First-principles data

## tetragonal rutile SnO2, +1.6% axial strain along [110] at fixed cross-section
LDA results
calculated minimum direct band gap: 0.679 eV
lab value: unstrained SnO2 (rutile, P42/mnm): band gap 3.7 eV